Calculated properties

HgZnTe2 [P63mc]; PET-OMat-S (machine-learned potential); volume 33.1 Å³ per atom
ordered Sn0.375Ge0.625 [P3m1, no. 156], [11-20] axis strained uniaxially by +1.5%; GFN1-xTB (tight binding); energy relative to the unstrained cell 0.534 meV/atom; uniaxial stress, positive in tension 0.506 GPa
CIPSe, 2D sheet, uniaxial Δa/a_0 = +2%, with a the shortest lattice vector; DFT (r2SCAN); ionization energy 5.17 eV
ordered Ca0.5Sr0.5TiO3 [Pmm2, no. 25], [100] axis strained uniaxially by +1.5%; DFT (PBE); energy relative to the unstrained cell 1.666 meV/atom; uniaxial stress, positive in tension 2.967 GPa
TaNb2WGe4 [R3m]; PW91 (remark: doubtful: it includes the strain energy of another functional's geometry); formation energy 0.17 eV per atom
alpha-zirconium monosilicide, [010]–[100] shear strain: +2.25%; PET-OMat-S (machine-learned potential); energy relative to the unstrained cell 3.724 meV/atom; shear stress 3.009 GPa
ordered MgZr0.5Ti0.5S3 [R3, no. 146], [11-20] axis strained uniaxially by -1%; DFT (PBE); lattice constant a 6.357 Å; lattice constant c 17.52 Å; density 3.110 g/cm³; mean distance to the nearest neighbour 2.471 Å; shortest distance from Ti to its first shell of neighbours 2.392 Å; longest distance from Ti to its first shell of neighbours 2.515 Å
Cu3Ir2Ni [P-3m1, no. 164]; MACE-MPA-0 (machine-learned potential); shear modulus (Hill average) 82.06 GPa; Young's modulus (Hill average) 216.9 GPa; elastic constant C11 362.7 GPa; elastic constant C12 168.1 GPa; elastic constant C13 119.7 GPa; elastic constant C33 301.6 GPa
ordered Hf0.5Zr1.5CN [Cm, no. 8], -1.5% biaxial strain parallel to (001); DFT (LDA); lattice constant a 10.56 Å; lattice constant b 3.184 Å; lattice constant c 5.642 Å; density 8.966 g/cm³; mean distance to the nearest neighbour 2.248 Å; shortest distance from C to its first shell of neighbours 2.234 Å
BaCaTi2O6 [P4/mmm]; DFT (PBEsol); lattice constant a 3.918 Å; lattice constant c 7.817 Å; density 5.109 g/cm³; mean distance to the nearest neighbour 2.099 Å; shortest distance from O to its first shell of neighbours 1.892 Å; longest distance from O to its first shell of neighbours 2.017 Å
CoRh [P-6m2, no. 187]; LAK (remark: doubtful: it includes the strain energy of another functional's geometry); formation energy -0.05 eV per atom
HfO8SnZr2 [I-42m, no. 121]; DFT (r2SCAN); calculated band gap 4.45 eV
InNi2Sb [Immm, no. 71], at p = 8 GPa; DFT (PBE); lowest optical phonon at the zone centre (negative if imaginary) 95.96 cm⁻¹
AlNO4 [P3221, no. 154]; PW91 (remark: doubtful); hole mass (harmonic mean over directions) 5.746 m_e
PdNiSi2 [P21/m]; DFT (PBE); lowest optical phonon at the zone centre (negative if imaginary) 121.0 cm⁻¹
lanthanum yttrium oxide [P3m1, no. 156]; DFT (r2SCAN); calculated band gap 4.48 eV